Calculated properties

- β-Al$_{0.25}$In$_{0.25}$Ga$_{1.5}$O$_3$/β-AlGaO$_3$ on β-Al$_{0.5}$Ga$_{1.5}$O$_3$(001): a dielectric-dependent hybrid + spin-orbit coupling conduction band step from β-Al$_{0.25}$In$_{0.25}$Ga$_{1.5}$O$_3$ to β-AlGaO$_3$ 0.957 eV, theoretical band gap of β-Al$_{0.25}$In$_{0.25}$Ga$_{1.5}$O$_3$ 5.11 eV, theoretical band gap of β-AlGaO$_3$ 6.19 eV
- InAs/AlSb on AlSb(001): HSE06 + spin-orbit coupling conduction band step from InAs to AlSb 1.47 eV, valence band step from AlSb to InAs -0.105 eV, theoretical band gap of InAs 0.175 eV, theoretical band gap of AlSb 1.54 eV [expt.: the interface of AlSb with InAs: conduction band offset = 1.35 eV (in size); the interface of InAs with AlSb: valence band offset = 0.11 eV (AlSb's edge is the higher, 300 K)]